r2SCAN+rVV10 gives the band of the bend of CH bonded to two C and Hf (mixed with the rock of CH3 bonded to N; the 3rd highest in wavenumber of 6 such; 2 modes per cell) at the reacting site after the step Si-H* + HfCp(NMe2)3 → Si-Hf(C5H5)(NMe2)2* + HNMe2 on 2×1-reconstructed (100) face of silicon with one hydrogen atom chemisorbed on every dimer atom (1.2 nm² cell) (remark: the product may have lower forms) a harmonic band position averaged over modes with intensities as weights of 1075 cm^-1.

PBEsol at r2SCAN's lattice gives C on O's site next to interstitial H in HfO2 (Pca21) (charge -3, at a 4-fold site of O, C1 symmetry, local vibrational mode: the 3rd highest of 4) a wave number within the harmonic approximation of 1023 cm^-1.

r2SCAN+rVV10 gives the band of the scissor of CH2 bonded to two C (one mode per cell) at the reacting site after the step N-H* + Si(nPr)Cl3 → N-Si(nPr)Cl2* + HCl on (0001) surface of β-Si3N4 bearing 6.0 NH2 and 6.0 NH per square nanometer (1.5 nm² cell) (remark: such values missed their lab check in r2SCAN+rVV10; the product may have lower forms) a wave number (harmonic) of 1467 cm^-1.

PBEsol at r2SCAN's lattice predicts that a pair made of O-site C and Al-site Si in α-aluminum(III) oxide (R-3c) (charge -3, C1 symmetry, local vibrational mode: the 2nd highest of 2) (remark: its lab check passed, but had no case like this) has a wave number within the harmonic approximation of 946 cm^-1.

r2SCAN+rVV10 predicts that the band of the symmetric C-H stretch of CH2 bonded to C and N (one mode per cell) at the reacting site after the step O-H* + O-Hf(NEtMe)3* → (O)2Hf(NEtMe)2* + HNEtMe (earlier: Hf(NEtMe)4 binds at O-H and loses NEtMe as HNEtMe) on a-SiO2 (4.1 OH/nm²) (1.5 nm² cell) (remark: such values missed their lab check in r2SCAN+rVV10; one small patch, and a learned potential made the glass; the product may have lower forms) has a wave number (harmonic) of 2966 cm^-1, a Morse estimate of the anharmonic vibrational wave number of 2834 cm^-1 and an ω_harm (D in place of H) of 2159 cm^-1.

r²SCAN predicts that a pair made of Ga-site Sn and H at an interstitial site in β-gallium sesquioxide (C2/m) (charge 0, at a 6-fold site of Ga, Cs symmetry, local vibrational mode: the highest of 3, an asymmetric Ga-H-Ga stretch) has a wave number within the harmonic approximation of 1680 cm^-1 and an ω_harm (defect H → D) of 1207 cm^-1.

PBEsol at r2SCAN's lattice predicts that a pair made of N-site F and H at an interstitial site in wurtzite gallium mononitride (charge +1, C1 symmetry, local vibrational mode: the 2nd highest of 4) has a harmonic vibrational frequency (72-site supercell, single k-point) of 958 cm^-1.